Calculated properties

Task: estimate the r2SCAN result for In2O3 (space group P63mc, No. 186) (at 12 GPa).
Answer: a 7.285 Å, c lattice constant 5.171 Å, density 7.758 g/cm³, mean nearest-neighbour distance 2.109 Å and average distance from the In site to its first coordination shell 2.291 Å
As measured, In2O3 (bcc, Ia-3) at ambient pressure has a density of 7.18 g/cm³.

Q: What does r2SCAN give for BaCaBiBr (space group R-3m) (-3% uniaxial strain along [1-100])?
A: The a is 5.202 Å, the c lattice constant is 39.62 Å, the density is 4.900 g/cm³, the mean nearest-neighbour distance is 3.212 Å, the minimum first-shell distance around Bi is 3.170 Å and the first-shell Bi bond distance (max.) is 3.763 Å.

Q: What does PBEsol give for InSbSTe2 (space group Imm2, No. 44)?
A: The a is 4.147 Å, the lattice constant b is 6.051 Å, the c lattice constant is 21.90 Å, the density is 6.331 g/cm³ and the mean nearest-neighbour distance is 2.889 Å.

Task: estimate the r2SCAN+D3(BJ) result for C10H10Fe (space group P21/c) (at 4 GPa).
Answer: a 5.298 Å, lattice constant b 7.617 Å, c lattice constant 9.201 Å, density 1.990 g/cm³, mean nearest-neighbour distance 1.120 Å and minimum first-shell distance around Fe 2.015 Å

Q: What does r2SCAN give for V3Mo2Cr4 (space group P-3m1, No. 164)?
A: The a is 4.171 Å, the c lattice constant is 7.688 Å, the density is 7.923 g/cm³, the mean nearest-neighbour distance is 2.517 Å, the minimum first-shell distance around Cr is 2.471 Å and the first-shell Cr bond distance (max.) is 2.609 Å.

Task: estimate the r2SCAN result for CaCu3PdZn2 (space group Fmm2, No. 42).
Answer: a 5.003 Å, lattice constant b 9.278 Å, c lattice constant 9.129 Å, density 7.333 g/cm³, mean nearest-neighbour distance 2.538 Å and minimum first-shell distance around Pd 2.554 Å

Q: What does r2SCAN give for MgZn6Se5Te2 (space group R3m)?
A: The a is 4.122 Å, the c lattice constant is 71.14 Å, the density is 5.075 g/cm³ and the mean nearest-neighbour distance is 2.499 Å.

Task: estimate the PBEsol result for Th3P4-type U3Sb4.
Answer: a 8.954 Å, density 11.12 g/cm³, mean nearest-neighbour distance 3.064 Å, minimum first-shell distance around U 3.064 Å and first-shell U bond distance (max.) 3.134 Å
When it is measured, a = 9.113 Å (body-centred cubic).